Calculated properties

[r2SCAN+rVV10] RuNdSr2O6 (space group C2/m): density = 5.99 g/cm³, energy above competing phases = 19 meV/atom
[r²SCAN] rhombohedral double perovskite BiBa2SbO6: density = 7.41 g/cm³, energy above competing phases = -42 meV/atom, cohesive energy = 4.83 eV/atom
[r²SCAN] VSe (vanadium monoselenide) (space group Fm-3m), no spin: density = 6.54 g/cm³, cohesive energy = 3.75 eV/atom, states at Fermi level = 2.159 per eV per atom
[PBEsol] Ag2GeSeS2 (space group Cmc2_1): density = 5.26 g/cm³, energy above competing phases = 2 meV/atom
[r²SCAN] SnMgBi2O6 (space group R3): density = 8.17 g/cm³, energy above competing phases = 31 meV/atom, cohesive energy = 4.44 eV/atom
[r²SCAN] half-Heusler MgLiSb: density = 3.48 g/cm³, energy above competing phases = -85 meV/atom, cohesive energy = 2.65 eV/atom
[r²SCAN] BaSrTi2O6 (BST50) (space group P4/mmm): density = 5.61 g/cm³, energy above competing phases = 5 meV/atom, cohesive energy = 6.45 eV/atom
[r²SCAN] CoZr16Si7 (space group I422): density = 6.13 g/cm³, energy above competing phases = 29 meV/atom, cohesive energy = 6.07 eV/atom, states at Fermi level = 0.63 per eV per atom
[r²SCAN] O3-ScNaO2: density = 3.56 g/cm³, cohesive energy = 5.81 eV/atom
[r2SCAN+U] V5O12 (space group P21/c): density = 2.97 g/cm³, energy above competing phases = 26 meV/atom
[r2SCAN+rVV10] Ti2TcOs (space group Fm-3m): density = 10.95 g/cm³, energy above competing phases = -14 meV/atom, cohesive energy = 6.96 eV/atom, states at Fermi level = 0.76 per eV per atom
[r²SCAN] K2PbIn2O6 (space group C2/m): density = 5.74 g/cm³, energy above competing phases = -11 meV/atom, cohesive energy = 4.02 eV/atom
[r2SCAN+rVV10] LaSe2 (lanthanum diselenide) (space group P2_1/c): density = 6.32 g/cm³, energy above competing phases = -10 meV/atom, cohesive energy = 5.24 eV/atom
[r²SCAN] CrCo (space group P4/mmm): density = 7.76 g/cm³, energy above competing phases = 221 meV/atom, states at Fermi level = 0.86 per eV per atom
[PBEsol] Sc3MgRu2 (space group P4/mmm): density = 5.43 g/cm³, energy above competing phases = -7 meV/atom, states at Fermi level = 0.62 per eV per atom
[r²SCAN] NiGeSi (space group F-43m): density = 6.23 g/cm³, energy above competing phases = 126 meV/atom, cohesive energy = 4.58 eV/atom, states at Fermi level = 0.30 per eV per atom
[r2SCAN+rVV10] Mn3WO6 (space group R-3): density = 6.38 g/cm³, energy above competing phases = 28 meV/atom, cohesive energy = 5.74 eV/atom
[r²SCAN] CuCa (space group Cmcm): density = 3.65 g/cm³, energy above competing phases = -9 meV/atom, cohesive energy = 3.10 eV/atom, states at Fermi level = 0.53 per eV per atom; vs measured: CuCa (α, Pnma): density 3.52 g/cm³ (X-ray diffraction)
[r²SCAN] InEr3S6 (space group Cmc2_1): density = 5.85 g/cm³, energy above competing phases = 23 meV/atom
[r²SCAN] Mg2ZrSn (space group P4/nmm): density = 4.67 g/cm³, energy above competing phases = 221 meV/atom, cohesive energy = 3.19 eV/atom, states at Fermi level = 0.40 per eV per atom
[r2SCAN+rVV10] B2 MoTa: density = 13.95 g/cm³, energy above competing phases = -8 meV/atom, cohesive energy = 7.37 eV/atom, states at Fermi level = 0.56 per eV per atom
[r2SCAN+U] MnMg2F6 (space group P-31m): density = 3.49 g/cm³, energy above competing phases = 23 meV/atom
[r²SCAN] SrTiTeO6 (space group P-31c): density = 4.76 g/cm³, energy above competing phases = -39 meV/atom, cohesive energy = 5.32 eV/atom
[r²SCAN] NdB6 (neodymium hexaboride) (space group Pm-3m): density = 4.93 g/cm³, energy above competing phases = -94 meV/atom, states at Fermi level = 0.10 per eV per atom; vs measured: density 4.93 g/cm³